DFT (PBEsol) run on hexagonal B2Hf finished: density of states N(E) averaged over approximately E_F ± 0.4 eV = 0.097 states/eV per atom, polycrystalline shear modulus in the Voigt-Reuss-Hill approximation = 255.1 GPa, Young's modulus E in the Hill approximation = 577.7 GPa, elastic stiffness c11 = 622.0 GPa, elastic stiffness c12 = 67.29 GPa, elastic stiffness c13 = 129.4 GPa; vs experimental value: shear modulus 228 GPa, Young's modulus 500 GPa (AlB2 type)
LAK run on CCdTi2 [R-3m] finished: R at 589 nm = 48.73 %, real refractive index (589 nm) = 2.985, extinction coefficient at 589 nm = 2.722, real refractive index (193 nm) = 1.273, extinction coefficient at 193 nm = 2.297
EAM (force field) run on CoMoTa [Imma], SL with (m, n) = (1, 1) finished: atomic volume = 15 Å³ per atom
hybrid DFT (HSE06) run on beta-cristobalite O2Si [I-42d] (remark: doubtful: two programs disagree under PBEsol) finished: hole eff. mass (directional harmonic avg.) = 2.494 m0
DFT (r2SCAN) run on CoIrTi8 [P21/m], SL with (m, n) = (2, 2) finished: mean Co–neighbor distance (8 nearest neighbors) = 2.575 Å, mean Ir–neighbor distance (8 nearest neighbors) = 2.667 Å
DFT (PBEsol) run on Ni2Pd2Si [Cmmm], SL with (m, n) = (1, 1) finished: atomic volume = 13 Å³ per atom
r2SCAN+SOC run on Al4CdMgY6 [P4/mmm], SL with (m, n) = (1, 1) finished: formation enthalpy = -0.4 eV atom⁻¹
LAK run on Au2V [C2/m] (remark: doubtful: it includes the strain energy of another functional's geometry) finished: formation enthalpy = 0.1 eV atom⁻¹
MACE-MPA-0 (machine-learned potential) run on Al2AuKO4 [P-6m2], SL with (m, n) = (1, 1) finished: atomic volume = 12 Å³ per atom
HISS run on Mn2FeIr2CoAlGa [Pmm2], 1 + 1 superlattice (remark: doubtful: the cells may differ in a second way, such as a distortion that only some of them made, so their differences needn't come from the stated change) finished: density of states N(E) averaged over approximately E_F ± 0.4 eV = 0.285 states/eV per atom, spin polarisation of the electronic states near the Fermi level = -11.11 %
SevenNet-l3i5 (machine-learned potential) run on Ga4SSe3Te2 [Cm] finished: polycrystalline shear modulus in the Voigt-Reuss-Hill approximation = 11.25 GPa, Young's modulus E in the Hill approximation = 29.08 GPa, maximum zone-centre vibrational frequency of the computational cell = 321.3 cm^-1, Poisson's ratio from the Hill-averaged bulk and shear moduli = 0.292, longitudinal wave velocity of the polycrystalline aggregate = 2.914 km s⁻¹, S-wave velocity of the polycrystalline material = 1.579 km s⁻¹
PET-OMat-S (machine-learned potential) run on GePd2Pt2Si [P4/nmm], SL with (m, n) = (2, 2) finished: polycrystalline shear modulus in the Voigt-Reuss-Hill approximation = 36.07 GPa, Young's modulus E in the Hill approximation = 100.9 GPa, elastic stiffness c11 = 194.7 GPa, elastic stiffness c12 = 165.7 GPa, elastic stiffness c13 = 120.0 GPa, elastic stiffness c33 = 297.9 GPa